Calculations on a F atom occupying an O lattice site adjacent to a Hf atom occupying an Al lattice site (F_O–Hf_Al) in sapphire (Al2O3) (charge +1, spin 1/2, about C1 symmetry, nucleus: Al with 5 O at 1.77 to 2.03 Å, 2.8 Å from the atom with the most spin) with DD-PBE0 on HSE06 geometries (remark: the sign means little, as η is near 1) yield a quadrupole coupling eQVzz/h of ²⁷Al of 5.91 MHz.
With HSE06, we obtain for Sr on Al's site in wurtzite AlN (P63mc) (charge 0, spin 1/2, about Cs symmetry, nucleus: Al with 4 N at 1.87 to 1.90 Å, 3.2 Å from the atom with the most spin, mean of 2 alike) a quadrupole coupling eQVzz/h of ²⁷Al of 2.49 MHz, a field-gradient asymmetry η of 0.86 and a net spin on the atom (in its Voronoi cell) of -0.001 electrons.